Computed values

When HfZr2VN4 in Cmmm, orthorhombic is calculated with PBEsol, the mean distance from Zr to its 6 nearest neighbours is 2.225 Å.
When Sn2ZrGeSi4O16 in Fmmm, orthorhombic is calculated with PBEsol, the mean distance from Zr to its 6 nearest neighbours is 2.027 Å.
We ran PBE on ZrTi3O8 in C222, orthorhombic and found that its mean distance from Zr to its 6 nearest neighbours is 2.081 Å.
We ran PBE on HfZrTi2O8 in Pm, monoclinic and found that its mean distance from Zr to its 6 nearest neighbours is 2.099 Å and its mean distance from Hf to its 6 nearest neighbours is 2.082 Å.
When Zr2Sn3Se10 in C2/m, monoclinic is calculated with r2SCAN+D3(BJ), the mean distance from Zr to its 6 nearest neighbours is 2.707 Å.
We ran r2SCAN on Ba2Sr2Hf3ZrO12 in P-1, triclinic and found that its mean distance from Zr to its 6 nearest neighbours is 2.098 Å.
We ran PBEsol on ZrSnGe2O8 in C222, orthorhombic and found that its mean distance from Zr to its 6 nearest neighbours is 2.062 Å.
We ran LDA on Zr2CN in C2/m, monoclinic and found that its mean distance from Zr to its 6 nearest neighbours is 2.296 Å.
When zinc zirconate in C2/m, monoclinic is calculated with PBE, the mean distance from Zr to its 6 nearest neighbours is 2.121 Å.
When HfZrGeTiO8 in P2 is calculated with PBE, the mean distance from Zr to its 6 nearest neighbours is 2.087 Å and the mean distance from Ge to its 6 nearest neighbours is 1.944 Å.
We ran PBEsol on Zr4Nb2C3N3 in Pm, monoclinic and found that its mean distance from Zr to its 6 nearest neighbours is 2.285 Å.
We ran r2SCAN+D3(BJ) on Hf2ZrTiS2Se6 in Cm, monoclinic and found that its mean distance from Zr to its 6 nearest neighbours is 2.668 Å and its mean distance from Ti to its 6 nearest neighbours is 2.577 Å.
When Pb3Zr2TiO9 in Cm, monoclinic is calculated with PBE, the mean distance from Zr to its 6 nearest neighbours is 2.123 Å.
When HfZr2TiO8 in C222, orthorhombic is calculated with PBEsol, the mean distance from Zr to its 6 nearest neighbours is 2.083 Å.
We ran PBEsol on Hf2ZrIn3C6 in P2/m, monoclinic and found that its mean distance from Zr to its 6 nearest neighbours is 2.307 Å and its mean distance from Hf to its 6 nearest neighbours is 2.320 Å.
When HfZr3O8 in C2/m is calculated with PBEsol, the mean distance from Zr to its 6 nearest neighbours is 2.097 Å.